Calculated properties

Al2O3 on Ga-terminated GaAs(001), Ga atom (bonded to 1 O at 2.26 Å and 2 As at 2.58 to 2.65 Å; 0.0 Å from the defect's centre; 0.2 Å into the GaAs from the interface) at a Ga dangling bond (backed by two As and one O) (charge -1; 0.2 Å into the GaAs from the interface) in a stack by PBEsol ΔSCF on HSE06 geometries (remark: atoms' shifts narrowly missed their lab check; one small model of the interface; includes a wider rearrangement of the stack) -> XPS binding-energy shift of Ga 2p from the same atom's defect-free value -0.61 eV, contribution of initial-state effects to the gallium 2p XPS shift compared with the same atom without the defect -0.70 eV, Ga 2p chemical shift due to final-state effects, relative to the same atom in the defect-free system 0.09 eV
Sc_Ti at the 180° (100) domain wall in tetragonal BaTiO3, with a and b clamped to SrTiO3, charge -1, defect at (0.5, 0.5, 0.5) of the non-polar parent's cell, one defect per 65 Å² of wall, wall moving held flat by r2SCAN+rVV10 (remark: not checked against measurements) -> barrier to domain-wall motion in the defect-free reference, same wall area 0.321 eV
zinc-blende GaP (F-43m), Mo on Ga's site, net spin 1 μB at charge 0 and 0 μB at charge -1 by r²SCAN (remark: such barriers missed their lab check, and real ones can be far lower) -> classical thermal barrier for electron capture from the 1D configuration-coordinate model, starting charge state 0 1.22 eV, Marcus barrier for conduction-band electron capture by the 0 charge state 1.22 eV
B-site-doped BAs (F-43m) with 5.7×10²⁰ Sn atoms per cm³ (1.56% of that sublattice), periodic array of neutral dopants, at the undoped r2SCAN lattice, no spin-orbit coupling by TASK on r2SCAN geometries (remark: the same calculation in HSE06 missed its lab check) -> εF − εv 1.671 eV, electron optical effective mass 0.316 m_e, unscreened free-carrier plasma energy 1.58 eV
a-Si2N2O (1.7 NH2 nm⁻², 3.4 OH nm⁻², 3.4 NH nm⁻²), etch step (*O)Si(OH)3 + H2O(g) + H2O(g) → *OH + H2O(g) + Si(OH)4(g) (H2O breaking the last Si-O back bond, with a second H2O as the proton's relay; once the site has reacted with 2 H2O), at the Si that starts bonded to O at 1.62, O at 1.62, O at 1.63 and O at 1.63 Å, whose 1.62 Å bond breaks, 1.18 nm² cell by r2SCAN+rVV10 (remark: its edge-sharing tetrahedra may be unusually reactive; one patch of a glass that a learned potential made; one site of one small amorphous model; the surface is metastable, as it has a lower form) -> length of the newly formed O–H bond in the product 0.96 Å
Hf0.5Zr0.5O2, polar orthorhombic phase (Pca21), (101) film at +2% biaxial strain, one quasi-random Hf16Zr16O64 cell, uniform polarization reversal with oxygen crossing the cation planes, through Pbcm by HSE06 on r2SCAN+rVV10 geometries -> calculated band gap (at the transition state) 5.55 eV
wurtzite-phase GaN(0001) capacitor with NiO2-terminated LaNiO3(001) top and bottom electrodes shorted together, 8 cation planes thick, cubic perovskite LaNiO3 strained to fit the film, single domain, at the interface that the polarization points away from by r2SCAN+rVV10 (remark: not checked against measurements; an electrode reconstructed; an interface reacted) -> 2D density of N(film)···Ni(electrode) close contacts 11.4 per nm², smallest interatomic separation between film-side N and electrode-side Ni 1.75 Å, mean interfacial bond length between film N and electrode Ni 1.86 Å, 2D density of Ga(film)···O(electrode) close contacts 22.8 per nm², smallest interatomic separation between film-side Ga and electrode-side O 1.87 Å, mean interfacial bond length between film Ga and electrode O 1.92 Å
clean InP(110), Mo atom (bonded to 6 F, and to P of the surface) of intact adsorbed MoF6, coverage 0.68 per nm² by r2SCAN on r2SCAN+rVV10 geometries (remark: less sure, as electrons probably drifted into a level that the hole pulls down) -> Bader charge on core-ionised Mo, counting the hole's positive charge 2.51 e, screening electrons gained by the adsorbate with the core hole (Bader count, which overstates charge transfer) 1.02
SiO2 on Si(001), Si atom (bonded to 1 H at 1.48 Å and 3 Si at 2.33 to 2.34 Å; bonded to the added H; 1.9 Å into the Si from the interface) at P on Si's site with added H (charge 0; 3.2 Å into the Si from the interface) in a stack by HSE06 ΔSCF (remark: atoms' shifts narrowly missed their lab check; one small model of the interface; the frozen core made Si's shifts 12% too large in test molecules) -> XPS binding-energy shift of Si 2p from the same atom's defect-free value -0.24 eV
amorphous Si40O70 cell representing SiOₓ at x = 1.75, reaction Si-Si + HCl → Si-Cl + H-Si of one molecule with one Si-Si bond, at one 2.35 Å bond picked for a low transition state, with the attacked Si bonded to 3 O and 1 Si, and the leaving Si to 3 O and 1 Si at angles of 105°, 112° and 116° to the bond by r2SCAN+rVV10 (remark: this method missed its lab check on reaction energies; the glass is a bond-switching model) -> ΔrG at 25 °C and gas partial pressures of 1 bar each 0.11 eV, ΔrG at 400 °C and gas partial pressures of 1 bar each 0.71 eV, ΔrG at 900 °C and gas partial pressures of 1 bar each 1.49 eV
freestanding (0001)-oriented film of wurtzite GaN (P63mc, 7 cation layers thick), 2×2 cell, with 3 × (OH⁻ added on the positive face and H⁺ added on the negative face), doped with 1 In for Ga per 35 Å² cell, dopants in the outermost cation layer at the polarization's positive face by r2SCAN+rVV10 (remark: not checked against measurements; sensitive to the arrangement of H) -> doping-induced change in the vacuum level difference (positive polar surface minus negative polar surface) 0.11 eV
slab of Si(110) whose top-layer atoms are each capped with one H, etch step Cl2(g) → Cl (held as an anion, near the surface but with no covalent bond to it) + Cl (on the site's neighbour Si), with the surface's Si-Si parted, and Si-H formed (the first reaction of Cl2 near the Si-Si chain bond of (*Si)(*SiH)2SiH), 1.25 nm² cell by RPBE//r2SCAN+rVV10 (remark: r2SCAN+rVV10 missed its lab check on barriers; a lower path may exist; another bond may react more easily; the path was followed in a higher electronic state) -> activation energy from the adsorbed state 0.77 eV, barrier height relative to the separated reactants 0.81 eV, Ea,rev 0.41 eV, overall reaction barrier, taken as the greatest climb from any state to one after it 0.81 eV
cubic RuAl (Pm-3m), Si randomly substituted for Al, 11.8 per 100 lattice sites, or 24% of the Al sites, atoms at rest, averaged over directions by PBEsol + Kubo-Greenwood -> ρ0 4.2 micro-ohm cm, residual electrical resistivity normalized by defect concentration 0.36 μΩ cm per % of sites
pristine Pd(111), C atom (in C2H6Al; bonded to 3 H and Al) of the adsorbed product of the step AlMe3 → AlMe2* + Me*, coverage 0.95 per nm² by r2SCAN+rVV10 (remark: the product may have lower forms) -> internuclear distance of the carbon-hydrogen bond 1.09 Å, internuclear distance of the carbon-aluminum bond 1.95 Å, height h above the top non-H atom of the adsorbate-free slab 3.7 Å
elementary step SiH3CH3* → CH3* + SiH3* over the Si termination of Mo3Si(110) in the presence of preadsorbed iodine (5.9 atoms/nm²), 1.35 nm² cell by optB88-vdW//rev-vdW-DF2 (remark: the same calculation in rev-vdW-DF2 missed its lab check on clean surfaces' barriers; an adsorbed state may be short-lived; the layer rearranges into a higher form than its reference, and a lower one may exist) -> activation barrier for the back reaction starting from separately adsorbed products 0.30 eV
non-crystalline Ga-Zn oxide of metal composition Ga:Zn = 2:1, O atom (neighbours Ga at 1.87 Å (which has 3 O), Zn at 1.87 Å (4 O), Zn at 1.96 Å (4 O); 3.17 Å from the defect) at an O vacancy holding one H (charge 0; as H on metal; the missing O was bonded to 3 Ga; nearest metals Ga at 1.7 Å, Ga at 2.0 Å, Ga at 2.0 Å, Zn at 3.5 Å and Ga at 3.5 Å) by LAK on r2SCAN geometries (remark: a learned potential made the glass; this form is never the stable one in HSE06) -> s-projected atomic spin population (PAW sphere) 0.008 electrons, atomic p spin population (PAW sphere) 0.070 electrons
bilayer of GaSe-type Ga2SSe (S-Ga-Ga-Se from the bottom) on HfS2 in AbC AccA stacking, sites lettered from the bottom, anions in capitals, strained to a common lattice by LDA (remark: not checked against measurements) -> VB edge position relative to E_vac on the upper side -5.978 eV, conduction-band minimum (CBM) measured from the upper-surface vacuum level -5.181 eV
thermal atomic layer deposition of Ni on Ni(111) using NiCl2 and 1,3-cyclohexadiene, doses: 10 Pa for 2 s then 100 Pa for 10 s, with 5 s purges, chd: 1,3-cyclohexadiene by a mean-field microkinetic model on rev-vdW-DF2 (worse than guessing on published processes) (remark: this model missed its lab check; growth may be false or begin too cold, as the functionals may put it too far downhill; whether it grows is reversed if a metal atom can join or leave the film with one halogen; unlimited, CVD-like growth from an endless supply of gas, with solid C favoured) -> net GPC (Ni, 400 °C) 0.32 atoms/nm²
NiF2 (110) surface, reaction NiBr2* → Ni vacancy + NiBr2(g) at a top Ni atom (originally bonded to 5 F), 1.20 nm² cell by rev-vdW-DF2//r2SCAN+rVV10 (remark: not checked against measurements; its electronic state is in doubt) -> etch product desorption energy 3.45 eV
clean zb ZnS(110) slab, etch step XeF2(g) → F (on 1 Zn) + XeF (on 1 S) (XeF2 breaking its Xe-F bond), 1.22 nm² cell by transition-state theory on HSE06-D3(BJ)//r2SCAN+rVV10 (remark: not checked against measurements) -> log10(rate/s⁻¹) per free site, from the gas at 1 Torr and 25 °C 1.3, log10(rate/s⁻¹) per free site, from the gas at 1 Torr and 250 °C 1.6, log10(rate/s⁻¹) per free site, from the gas at 1 Torr and 600 °C 2.0, log10 of the rate coefficient in s⁻¹ for crossing the activation barrier from the adsorbed state, 25 °C 1.8, log10 of the rate coefficient in s⁻¹ for crossing the activation barrier from the adsorbed state, 250 °C 6.4, log10 of the rate coefficient in s⁻¹ for crossing the activation barrier from the adsorbed state, 600 °C 8.8
the reaction Pt(CH3)3Cp(g) + CH3CH2I(g) + 2 H2(g) → Pt(s) + CpH(g) + C2H4(g) + 3 CH4(g) + HI(g) by r2SCAN+rVV10//rev-vdW-DF2 (remark: this method missed its lab check, putting depositions too far uphill) -> ΔEel for the reaction -2.27 eV, Gibbs free energy of reaction at 200 °C and 1 bar partial pressure of each gas -3.48 eV, Gibbs free energy of reaction at 300 °C and 1 bar partial pressure of each gas -3.75 eV, Gibbs free energy of reaction at 400 °C and 1 bar partial pressure of each gas -3.99 eV
Sn-substituted Pca2₁ ZrO2, 6.25% of cation sites, (001) film at 0% biaxial strain, one quasi-random Zr30Sn2O64 cell by LDA (remark: not checked against measurements) -> unit-cell dimension a 5.217 Å, cell parameter b 5.014 Å, lattice constant c 5.032 Å
monoclinic HfO2, Cu interstitial neighboring a Ca dopant on a Hf site (Cu_{i}–Ca_{Hf}), in its lowest form at each charge by HSE (remark: not checked against measurements) -> acceptor ionization energy (0/−) 3.07 eV, ∂(ε(0/-1) − E_VBM)/∂P 9 meV/GPa, pressure coefficient of the (0/-1) transition level relative to the conduction band, as depth below the CBM -8 meV/GPa
gaseous CoOCl, name: chlorooxocobalt by binary-encounter-Bethe (BEB) theory on G0W0 levels//ωB97X-D3(BJ) (remark: not checked against measurements) -> maximum total electron ionization cross section σ_max 8.05 Å², E(σ_max) for electron-impact ionization 91 eV